DFT results

When an O atom (bonded to 1 Ga and 2 Zn at 1.81 to 1.95 Å) in amorphous InGaZnO4 with a low mass density of 5.53 g cm⁻³ (sample 7, generated by quenching, no defect introduced) is calculated with r2SCAN with semicore states (remark: such values missed their lab check; a learned potential made the glass), the ¹⁷O quadrupolar coupling constant C_Q is 3.41 MHz.